Simulation summary

rev-vdW-DF2 gives ScGe2SbTe5 [No. 156] (under biaxial strain of -1% in the (0001) plane) an energy relative to the unstrained structure of 1.561 meV per atom and a ⟨σ∥⟩ (tension positive) of -0.865 GPa.
PBE predicts that Heusler AuCuZn2 (uniaxially strained by +2% along [111]) (remark: doubtful) has an energy relative to the unstrained structure of 0.620 meV per atom and a uniaxial tensile stress (negative in compression) of 1.684 GPa.
PBEsol gives CuTaS3 [No. 62] (under biaxial strain of +0.5% in the (001) plane) an energy relative to the unstrained structure of 0.288 meV per atom and a ⟨σ∥⟩ (tension positive) of 0.658 GPa.
MACE-MPA-0 (machine-learned potential) gives CsAgF3 perovskite (under biaxial strain of +1.5% in the (001) plane) an energy relative to the unstrained structure of 0.808 meV per atom and a ⟨σ∥⟩ (tension positive) of 0.427 GPa.